| compound | space group | case | functional | remark | result |
|---|---|---|---|---|---|
| BaTiO3 | Amm2 | Au substituting for Ti, 1 in 6 | LMBJ | - | M_tot per cell 1 μ_B; largest single-site spin moment (m_max) 0.369 μ_B |
| YScN2 | C2/m | neutral V_Sc defect (site 1 of 2), 32 atoms/cell | r2SCAN | doubtful: the moment doesn't fit the electron count, so bands are partly filled on this k-mesh | M_tot per cell 2.092 μ_B; largest single-site spin moment (m_max) 0.511 μ_B |
| PbBPO5 | P3121 | neutral Li interstitial, 24-atom cell | PBEsol | - | M_tot per cell 1 μ_B; largest single-site spin moment (m_max) 0.113 μ_B |
| Ba3MnSb2O9 | P-3m1 | Mo_Sb defect, site fraction 1/4 | HSEsol | doubtful: the run may have ended in a false, metastable or unconverged electronic or spin state | M_tot per cell 9.124 μ_B |
| RuGa2 | Fddd | Co_Ru defect, site fraction 1/16 | r2SCAN | - | M_tot per cell 1 μ_B; largest single-site spin moment (m_max) 0.926 μ_B |
| Mg2Al2Se5 | P-3m1 | Sn_Al defect, site fraction 1/8 | sX-LDA | doubtful | M_tot per cell 0.500 μ_B; largest single-site spin moment (m_max) 0.122 μ_B |
| 21R-silicon carbide | - | Na_Si defect (site 6 of 7), doped with 14.3% sodium | r2SCAN | doubtful: the moment doesn't fit the electron count, so bands are partly filled on this k-mesh | M_tot per cell 0.876 μ_B; largest single-site spin moment (m_max) 0.330 μ_B |
| BeCdZn2S4 | Cm | P_S defect (site 1 of 8), site fraction 1/16 | TM | doubtful: the moment doesn't fit the electron count, so bands are partly filled on this k-mesh | M_tot per cell 0.788 μ_B; largest single-site spin moment (m_max) 0.198 μ_B |